[r2SCAN meta-GGA] HfMoGe (space group Pnma), ε_biax = +0.5% in the (010) plane (remark: without LO-TO splitting): highest Γ-point phonon frequency = 306 cm⁻¹
[r2SCAN+D3(BJ)] PdS₂Cl₆ (space group P1̄) (remark: without LO-TO splitting): highest Γ-point phonon frequency = 494 cm⁻¹